First-principles data

HfS₅SeSn₂ (space group P3m1) was studied in GLLB-SC, where its computed minimum vertical band gap equals 1.982 eV.
Within rev-vdW-DF2, CuO₂Sn (space group P4mm) is found to have a density of electronic states g(E) within roughly 0.2 eV on either side of the Fermi level of 0.402 states/eV per atom and a mean Fermi speed of 3.423 10⁵ m/s.
O₉Pb₃Ti₂Zr (space group P4mm) (under uniaxial strain of +2.4% in the [001] direction) was studied in MACE-MPA-0 (machine-learned potential), where its total energy per atom referenced to zero strain equals 0.671 meV/atom and its applied uniaxial stress (σ > 0 for tension) equals 0.633 GPa.
GeSi₇ (space group Cmm2) (under 4.5 GPa) was studied in hybrid DFT (HSE06), where its computed minimum vertical band gap equals 0.852 eV.
C₅Si₄Sn (space group R3m) was studied in MACE-MPA-0 (machine-learned potential), where its G_VRH equals 124.8 GPa, its Hill Young's modulus E_H equals 307.2 GPa, its elastic stiffness coefficient c11 equals 372.7 GPa, its elastic stiffness coefficient c12 equals 107.1 GPa, its elastic stiffness coefficient c13 equals 78.91 GPa and its elastic stiffness coefficient c33 equals 433.7 GPa.
Within DFT-PBEsol, BaO₆SrZr₂ (space group P6̄m2) is found to have a formation energy per atom of -2.99 eV per atom.
Within DFT (r2SCAN), AlSe₃Y (space group R3̄c) is found to have a computed minimum vertical band gap of 1.076 eV.
Al₅AsInSb₅ (space group Cm) was studied in PET-OMAD-S (machine-learned potential), where its formation energy per atom equals -0.14 eV per atom.